Computed values

| crystal | symmetry | system | theory | remark | result | measured |
|---|---|---|---|---|---|---|
| AuPd3 | I4/mmm | Au_Pd^× (site 2 of 2), supercell size: 32 atoms, chemical potential limit: Au-rich | PET-MAD-S 1.6 (machine-learned potential) | - | ΔEf -0.1 eV | - |
| Bi2In3Ca | C2/c | (001) slab, 13.4 Å thick layer | HSE06 hybrid DFT | doubtful | electronic DOS in a window of about ±0.2 eV centered on the Fermi energy 0.361 states/eV per atom | - |
| SrCa3Ge2 | Pmc21 | (110) surface, 4.3 Å film | DFT (PBEsol) | doubtful: the k-mesh, or the interpolation on it, may be too coarse | work function Φ 2.2 eV | - |
| Ga4SiO8 | C2/m | (001) slab, 15.1 Å thick layer | TM | - | ionization potential (IP) 6.7 eV | - |
| K2Na2Ag2SbBi | Pm | - | DFT (PBEsol) | - | Na–neighbour distance averaged over the 15 closest atoms 3.740 angstrom; K–neighbour distance averaged over the 15 closest atoms 3.733 angstrom | - |
| GaFeMn | I4mm | Fe_Mn^×, 27-atom supercell, referenced to the pure elements | r2SCAN meta-GGA | doubtful: it includes the strain energy of another functional's geometry | ΔEf -0.1 eV | - |
| Zn2CuPdBa4 | P-6m2 | (11-20) slab, 8.9 Å thick layer | r2SCAN meta-GGA | - | surface energy γ 0.5 J/m² | - |
| Nb2O5 | C2/m | Y substituting for Nb, 1 in 8 | LC-ωPBE | - | calculated widest gap in the density of states around EF 10.27 eV; calculated gap between the highest occupied and lowest unoccupied levels 10.27 eV | Nb2O5 (phase not stated): band gap 3.4 eV (n-type) |